Calculated properties

compound  symmetry  functional  cell volume per atom [Å³/atom]
Cu4IrMo  F-43m, no. 216  GGA-PBEsol  12